| Formula | Space group | System | Method | Remark | Result |
|---|---|---|---|---|---|
| transition state in the aqueous cleavage of the Ga-O bond of Ga(OH)F(H2O)-OGa(OH)2(H2O) (a cluster model of Ga2O3) by water | - | 3 further explicit waters, in pure water, hydrolysis; at this point: Ga-O breaks | ωB97M-V/SMD//B3LYP-D4 | - | WBI of the Ga–O bond to the leaving group 0.10; IAO charge on the central Ga atom 1.40 e; IAO atomic charge on the departing O atom -0.89 e |
| bare (0001) surface of α-Al2O3 | - | surface Al atom (bonded to H and 3 O; 0.5 Å above the adsorbate-free surface's top heavy atom) beside reacted SiH3(NiPr2) (split into C6H16NSi (on Al and O) and H (on Al)), θ = 0.73 nm⁻² | r2SCAN ΔSCF on r2SCAN+rVV10 geometries | its lab check passed, but had no case like this; its calibration, in a metal, may not carry over; other products may be lower | Al 2p3/2 BE (vs. E_vac of the adsorbate-free surface, one-point calibration to experiment) 77.44 eV |
| metathesis reaction CuI + Zn(C2H5)2 → Cu(C2H5) + Zn(C2H5)I in the gas phase | - | - | collision-limit rate theory on PW6B95-D3(BJ)//ωB97X-D3(BJ) | not checked against measurements; no saddle was found, and the real rate may be far lower | common logarithm of an upper bound on the second-order rate coefficient in cm³ molecule⁻¹ s⁻¹ at 100 °C in the infinite-pressure limit -9.8; common logarithm of an upper bound on the second-order rate coefficient in cm³ molecule⁻¹ s⁻¹ at 200 °C in the infinite-pressure limit -9.7; common logarithm of an upper bound on the second-order rate coefficient in cm³ molecule⁻¹ s⁻¹ at 300 °C in the infinite-pressure limit -9.7; common logarithm of an upper bound on the second-order rate coefficient in cm³ molecule⁻¹ s⁻¹ at 400 °C in the infinite-pressure limit -9.6 |
| Sn in place of one Si atom 4.2 Å below the Si-terminated TaSi2(10-12) surface | - | - | BEEF-vdW on rescaled rev-vdW-DF2 geometries | the same calculation in rev-vdW-DF2 missed its lab check on pure metals | substitutional defect formation energy with chemical potentials from solid α-Sn and solid Si 1.87 eV |
| the gas-phase dissociative ionization e⁻ + MgH(NH2) → MgH + NH2⁺ + 2 e⁻ | - | - | r2SCAN-D4//ωB97X-D3(BJ) | not checked against measurements | Eth (thermochemical, 0 K) 14.46 eV |
| amorphous InGaZnO4 of low density (4.75 g/cm³) | - | Zn atom (neighbours O at 1.88, 1.98, 2.00 and 2.08 Å; nearest metal Ga at 2.87 Å), defect-free, quenched sample 7 | HSE06 ΔSCF on r2SCAN geometries | not checked against measurements; a learned potential made the glass | Zn 2p BE shift vs. mean Zn BE of the defect-free film -0.28 eV |
| SiO2(101) (α-cristobalite, single SiOH: 4.9 nm⁻²) | - | O atom (in CH3Cl2HfO; bonded to C and Hf; accepting an H bond from O) of the adsorbed product of the step O-HfCl3* + MeOH → O-HfCl2(OMe)* + HCl (earlier: HfCl4 binds at O-H and loses Cl as HCl), θ = 0.61 nm⁻² | r2SCAN ΔSCF on r2SCAN+rVV10 geometries | its lab check passed, but had no case like this; the product may have lower forms | O 1s BE (vs. E_vac of the adsorbate-free surface, one-point calibration to experiment) 537.43 eV; O 1s relative binding energy (substrate line set to zero) -0.54 eV; initial-state contribution to the substrate-referenced oxygen 1s binding-energy shift 0.01 eV; final-state component of the O 1s CLS (referenced to the substrate line) -0.55 eV |
| W(CH3)5(ads) → W(CH3)4(ads) + CH3(ads) on Si-terminated t-WSi2(112) | - | - | RPBE//rev-vdW-DF2 | further bonds break past the saddle; the top lies below the separated reactants or products | transition-state energy relative to the adsorbed reactant -0.07 eV |
| F on O's site in amorphous In2O3 | - | - | DD-PBE0 | a learned potential made the glass; not checked against measurements; the sites that gave a value needn't be typical | RMS deviation of the O vacancy filling reaction energy from its site average (source ½F2, q = 0 unfilled and +1 filled, electron chemical potential at the CBM) 0.28 eV; RMS deviation of the O vacancy filling reaction energy from its site average (source ½F2, q = +2 unfilled and +1 filled, electron chemical potential at the CBM) 0.50 eV |
| zinc-blende gallium phosphide | F-43m, #216 | Na substitutional on Ga | HSE06 | - | zero-phonon line for electron capture in charge state -1 1.43 eV; lattice relaxation energy for electron capture by the -1 charge state 0.22 eV; avg. phonon energy (e⁻ capture at q = -1) 27 meV; Huang–Rhys factor S (lower bound, electron capture, q = -1) 8.2; configuration-coordinate crossing-point barrier for electron capture by the -1 charge state 1.65 eV; emission peak energy for radiative electron capture in charge state -1 1.21 eV |
| wurtzite gallium nitride | P6_3mc, #186 | Ir interstitial, charge +1, atom: Ga with 3 N at 1.88 to 2.12 Å and 1 Ir at 2.29 Å, 2.3 Å from the defect | HSE06 ΔSCF on r2SCAN geometries | such values missed their lab check, which had only other elements | Ga 2p core-level shift relative to the perfect crystal 0.68 eV |
| aqueous half-reaction [MoO2Cl2(H2O)2] + H⁺ + e⁻ ⇌ [MoOCl2(OH)(H2O)2] | - | - | r2SCAN-D4/SMD//B3LYP-D4 with no outer waters | the same calculation in ωB97M-V/SMD missed its lab check; the method's mean absolute error on like measurements is 0.26 V | standard half-cell reduction potential versus SHE 0.07 V |
| gas-phase dissociation Hf(NH2)(NMe2) → Hf(NMe2) + NH2 | - | - | CCSD(T)//ωB97X-D3(BJ) | not checked against measurements | bond dissociation energy at 0 K 4.47 eV |
| amorphous Ga-Zn oxide (Ga:Zn = 1:2) | - | Zn atom (neighbours O at 1.93, 1.95 and 2.00 Å; H at 1.69 Å; nearest metal Zn at 3.02 Å; 1.69 Å from the defect) at interstitial H (charge 0; as H on metal; nearest metals Zn at 1.6 Å, Zn at 1.7 Å, Ga at 2.6 Å, Zn at 2.7 Å and Zn at 2.9 Å) | r²SCAN | a learned potential made the glass; the structure isn't a minimum in HSE06; this form is never the stable one in HSE06 | s-like net spin within the atom's PAW radius -0.004 electrons; l = 1 projected spin population in the atom's PAW augmentation sphere 0.003 electrons; d component of the site-projected spin magnetisation (PAW sphere) 0.042 electrons |
| scission of the Si-N bond of Si(OH)3-NH2 (a Si3N4 model cluster) by HF2⁻ in aqueous solution | - | associative pathway, 3 additional explicit waters, etchant concentration 1 mol/L | ωB97M-V/C-PCM//B3LYP-D4 | this method missed its lab check; ωB97M-V's Si-N barriers are far below those from measured etch rates | Gibbs free energy of activation ΔG‡ at 25 °C for the greatest climb from the reactants or any previously reached minimum 37.9 kJ mol⁻¹; common logarithm of the transition-state theory (TST) rate per bond per second in 1 molar etchant at 25 °C 6.1 |
| bare Co(0001) | - | surface Co atom (bonded to 9 Co, and to C of the adsorbate; 0.1 Å above the adsorbate-free surface's top heavy atom; one of 3 alike) beside reacted AlMe2Cl (split into CH3Al (on Co), CH3 (on Co) and Cl (on Co)), coverage 1.19 per nm² | r2SCAN+rVV10 | other products may be lower | length of the shortest cobalt–cobalt bond 2.42 Å; max. Co-Co bond distance 2.49 Å; surface–adsorbate Co–C bond length 2.16 Å |